Computed values

Within MACE-MPA-0 (machine-learned potential), HfZr₂VN₄ (#65) is found to have a shear modulus (Hill average) of 118.2 GPa, a Young's modulus (Hill average) of 301.5 GPa, a highest zone-centre vibration of the computed cell of 513.0 cm⁻¹, an energy of mixing from Hf3VN4 and Zr3VN4 in the Cmmm structure of 4.485 meV/atom, a Poisson's ratio (Hill average) of 0.276 and a longitudinal speed of sound in a polycrystal of 6.690 km/s.

Within MACE-MPA-0 (machine-learned potential), Zr2TiSiO8 (I-4m2) is found to have a shear modulus (Hill average) of 71.30 GPa, a Young's modulus (Hill average) of 190.6 GPa, an elastic constant C11 of 332.6 GPa, an elastic constant C12 of 71.85 GPa, an elastic constant C13 of 137.6 GPa and an elastic constant C33 of 424.1 GPa.